We ran r²SCAN on HSE06 geometries on the Ge–Hf complex (GeAl–HfAl) in wurtzite aluminum nitride (No. 186) (charge +1, spin 1/2, about C1 symmetry, nucleus: Ge with 4 N at 1.91 to 1.94 Å, part of the defect and with the most spin) (remark: this charge is never the stable one) and found that its ⁷³Ge quadrupolar coupling constant is 19.9 MHz and its net spin within the atom's Voronoi cell is 0.226 electrons.
We ran r²SCAN ΔSCF on r²SCAN+rVV10 geometries on a C atom (in C2H5; bonded to 2 H and C, and to Si of the surface) of reacted ZnEt2 (split into C2H5Zn (on Ge) and C2H5 (on Si)) on clean p(2×2)-reconstructed Si0.5Ge0.5(100) surface with asymmetric dimers (coverage = 0.82/nm2) (remark: not checked against measurements; one random arrangement of the alloy; other products may be lower) and found that its core-level binding-energy shift of C 1s with respect to C bonded to 2 H, C and Zn in ZnEt2 vapor is -0.60 eV, its initial-state C 1s core-level binding-energy shift relative to C bonded to 2 H, C and Zn in ZnEt2(g) is 1.16 eV and its final-state (screening) part of the C 1s shift (relative to C bonded to 2 H, C and Zn in gaseous ZnEt2) is -1.76 eV.
When Hf on Si's site next to Hf on Si's site in α-quartz SiO2 (P3221) (charge -1, spin 1/2, about C1 symmetry, nucleus: O with 1 Si at 1.59 Å and 1 Hf at 1.96 Å, 4.62 Å from the atom with the most spin) is calculated with DD-PBE0 on HSE06 geometries, the isotropic hyperfine interaction with the oxygen-17 nucleus is -21.8 MHz, the ¹⁷O dipolar hyperfine coupling T (A∥ = a_iso + 2T) is -3.08 MHz, the oxygen-17 quadrupole coupling constant (QCC) is -2.91 MHz and the net spin within the atom's Voronoi cell is 0.019 electrons.
When zb-Al0.75Sc0.25N:Mg,Si with Mg on 2.08% and Si on 2.08% of cation sites (fully relaxed Al34Sc12SiMgN48 supercell, one special quasi-random structure) is calculated with HSE06 on r²SCAN+rVV10 geometries (remark: not checked against measurements), the ΔE relative to wurtzite is 106.0 meV per formula unit.
We ran rev-vdW-DF2 on an ordered monolayer of the carboxylic acid C12H25NO2 (R-COOH → RCOO* + H*, R = 11-aminoundecyl, H* on a surface anion) on bare anatase TiO2(101) slab (coverage 2.58 molecules nm⁻², 1 per surface cell) (remark: this kind of calculation missed its lab check) and found that its height of the monolayer's topmost atom above that of the uncoated surface, excluding hydrogen atoms is 8.5 angstrom.
When a self-supporting film (orientation (101), thickness 1.19 nm) of molybdenum disilicide (No. 139) (12 atomic layers thick, terminated on each side by Si 0.99 Å above the next Mo plane before relaxation, ordered top-side H adsorption at 7.4×10¹⁴ atoms/cm²) is calculated with r²SCAN (remark: this method missed its lab check on elements' work functions), the average work function of the top and bottom surfaces is 4.72 eV.
When the aqueous cleavage of the Si-O bond of Si(CH3)2(OH)-OSiH3 (a cluster model of a low-k organosilicate) by OH⁻ with N(CH3)4⁺ (3 further explicit waters, etchant at 1 mol/L, its parts already together, associative path) is calculated with PBE0-D3(BJ)/SMD//B3LYP-D4 (remark: this method missed its lab check; the change with temperature is unreliable), the log10 of the pseudo-first-order Eyring rate constant per bond in s⁻¹ at 80 °C and 1 mol/L preassociated etchant is 2.4.
We ran LC-ωPBE-D3(BJ)/SMD//B3LYP-D4 on Ta-O bond breaking by HCl(aq) in Ta2O5 modeled as a TaO(OH)2-OTaO(OH)2 cluster (3 additional explicit water molecules, 1 M preassociated etchant, incoming ligand binds to the metal first) (remark: this method missed its lab check; rough, as its top isn't a saddle; the metal has fewer neighbors than in many solids, so may react far more easily than its film; the metal may hold too few waters; ωB97M-V's barriers on metals are below measured ones; forms with a further bridge, which can be much lower, were left out) and found that its Δ‡G at 25 °C (greatest increase from the reactants or any preceding local minimum, counting those off the path) is 66.1 kJ mol⁻¹ and its log10 of the pseudo-first-order Eyring rate constant per bond in s⁻¹ at 25 °C and 1 mol/L preassociated etchant is 1.2.